Computed values

- F-covered AlN(0001) (3 F per 4 topmost Al), surface Al atom (bonded to 3 N, and to N of the adsorbate; 1.7 Å below the adsorbate-free surface's top heavy atom) beside intact adsorbed pyridine, surface coverage 1.00 nm⁻²: PBEsol ΔSCF on r2SCAN+rVV10 geometries (remark: its lab check passed, but had no case like this; the slab has an unscreened polarization field; the slab's own field lowers the top's lines by roughly 0.55 eV against the substrate's; a bond of the surface opens) core-level Al 2p3/2 binding-energy shift (relative to the substrate's own line) 0.01 eV
- amorphous Al2O3 with 7.2 OH per nm², surface Al atom (bonded to 5 O, and to N of the adsorbate; 1.8 Å below the adsorbate-free surface's top heavy atom) beside intact adsorbed W(NtBu)2(NMe2)2, coverage 0.45 per nm²: HSE06 ΔSCF on r2SCAN+rVV10 geometries (remark: its lab check passed, but had no case like this; one small patch, and a learned potential made the glass; the surface is metastable, as it has a lower form; at best metastable, as a reacted form is lower) core-level Al 2p3/2 binding-energy shift (relative to the substrate's own line) 0.24 eV